compound; symmetry; system; functional; result; experiment
rhombohedral CrMoF6; R-3; -; r2SCAN+U; bulk modulus K 32 GPa; -
trigonal MnF2; P-31m; -; r2SCAN+U; "maximum magnetic moment on an individual atom 4.30 μB; saturation magnetic polarisation Js 0.50 T; energy gain of the FM state over the most stable alternative spin configuration -20.5 meV per magnetic atom"; MnF2 (rutile, P42/mnm): ordered moment = 5 μB (for Mn)
NiTa2O6; P42/mnm; -; r2SCAN meta-GGA; enthalpy of formation -2.69 eV atom⁻¹; -
monoclinic Pt3P2; Cm; no spin; r2SCAN meta-GGA; "volumetric mass density 12.88 g/cc; cohesive energy of the solid 5.22 eV atom⁻¹; N(EF) 0.357 per eV per atom"; -
Ti2VMn; Fm-3m; -; revTPSS; "maximum magnetic moment on an individual atom 1.56 μB; saturation magnetic polarisation Js 0.00 T; absolute spin polarisation at the Fermi level 0.00 %; energy gain of the FM state over the most stable alternative spin configuration -29 meV per magnetic atom"; -
monoclinic Co3S4; C2/m; -; r2SCAN+rVV10; net spin moment 0.00 μB/atom; -
tetragonal Ti7Mn8Ga; P4mm; -; r2SCAN meta-GGA; volume 14.0 Å³/atom; -
HfSbSiSe6; C2/m; -; r2SCAN+rVV10; calculated minimum direct band gap 0.40 eV; -
Ru2P2S; Pbcn; -; r2SCAN+rVV10; volume 15.0 Å³/atom; -
cubic Sr2CrTiO6; Fm-3m; -; r2SCAN+U; "shear modulus 118 GPa; Young's modulus of elasticity 293 GPa"; -
orthorhombic Ca2Ag2O3; Pmm2; no spin; r2SCAN meta-GGA; "volumetric mass density 5.48 g/cc; cohesive energy of the solid 4.47 eV atom⁻¹; N(EF) 0.188 per eV per atom"; -
cubic LaCoO3; -; -; r2SCAN meta-GGA; "volumetric mass density 7.50 g/cc; E_hull (compound itself excluded from the hull) 49 meV per atom; cohesive energy of the solid 5.95 eV atom⁻¹"; LaCoO3 (perovskite, R-3c): density = 7.3 g/cm³ (from unit-cell volume)